Fe monomer at an A step (square microfacet) on Pt(111) by transition-state theory on RPBE with PBEsol's prefactor (remark: the same calculation in r2SCAN+rVV10 missed its lab check on barriers) -> rate per path of hopping on the terrace (25 °C) 2.1e+09 s⁻¹, rate per path of hopping on the terrace (100 °C) 9.4e+09 s⁻¹, rate per path of hopping on the terrace (250 °C) 5.1e+10 s⁻¹, rate per path of hopping on the terrace (400 °C) 1.3e+11 s⁻¹
one Au adatom at the triangular-microfaceted B step of the Rh(111) surface by transition-state theory on r2SCAN+rVV10 with PBEsol's prefactor (remark: this method missed its lab check on barriers; the slab's magnetism may be an artefact) -> rate per path of hopping on the terrace (25 °C) 5.8e+09 s⁻¹, rate per path of hopping on the terrace (100 °C) 1.7e+10 s⁻¹, rate per path of hopping on the terrace (250 °C) 5.6e+10 s⁻¹
a single Mo adatom at an A step (with a square microfacet) of Pd(111) by transition-state theory on PBEsol (remark: the same calculation in r2SCAN+rVV10 missed its lab check on barriers; the adatom is metastable, as it's lower once it enters or rearranges the surface; functionals disagree on its spin; the prefactor is assumed, and may be tenfold off; only a scale, as the barrier is under 3 kT) -> rate per path of hopping on the terrace (25 °C) 4.6e+11 s⁻¹, rate per path of hopping on the terrace (100 °C) 7.3e+11 s⁻¹, rate per path of hopping on the terrace (250 °C) 1.2e+12 s⁻¹, rate per path of hopping on the terrace (400 °C) 1.6e+12 s⁻¹
a single In adatom at a B step (with a triangular microfacet) of Hf(0001) by transition-state theory on r2SCAN+rVV10 with PBEsol's prefactor (remark: this method missed its lab check on barriers; the slab's magnetism may be an artefact) -> rate per path of hopping on the terrace (25 °C) 7.2e+08 s⁻¹, rate per path of hopping on the terrace (100 °C) 3.7e+09 s⁻¹, rate per path of hopping on the terrace (250 °C) 2.4e+10 s⁻¹, rate per path of hopping on the terrace (400 °C) 6.6e+10 s⁻¹
a single Pd adatom at a B step (with a triangular microfacet) of Ag(111) by transition-state theory on PBEsol with r2SCAN+rVV10's prefactor (remark: the same calculation in r2SCAN+rVV10 missed its lab check on barriers; only a scale, as the barrier is under 3 kT) -> rate per path of hopping on the terrace (25 °C) 2e+11 s⁻¹, rate per path of hopping on the terrace (100 °C) 3.1e+11 s⁻¹, rate per path of hopping on the terrace (250 °C) 5.2e+11 s⁻¹, rate per path of hopping on the terrace (400 °C) 7e+11 s⁻¹
one Bi adatom at the triangular-microfaceted B step of the Cu(111) surface by transition-state theory on PBEsol with r2SCAN+rVV10's prefactor (remark: the same calculation in r2SCAN+rVV10 missed its lab check on barriers; only a scale, as the barrier is under 3 kT) -> rate per path of hopping on the terrace (25 °C) 2.8e+11 s⁻¹, rate per path of hopping on the terrace (100 °C) 3.6e+11 s⁻¹, rate per path of hopping on the terrace (250 °C) 4.8e+11 s⁻¹, rate per path of hopping on the terrace (400 °C) 5.7e+11 s⁻¹